| Formula | Space group | Case | Theory | Result |
|---|---|---|---|---|
| tetragonal La5YAu4Ag2 intermetallic | I4mm | - | MACE-MPA-0 (machine-learned potential) | ΔEf -0.63 eV/atom |
| Sr2MgSe3 | P-3m1 | - | DD-r²SCANH | computed band gap 3.73 eV |
| cubic TiIrAgCu intermetallic | F-43m | in the unit cell of TiIrPdCu | vdW-DF2 | electronic DOS in a window of about ±0.2 eV centered on the Fermi energy 0.738 states/eV per atom; average electron speed at the Fermi level 3.610 10⁵ m/s |
| ZrRhAl2 | Cmcm | - | PET-OMat-S (machine-learned potential) | ΔEf -0.78 eV/atom |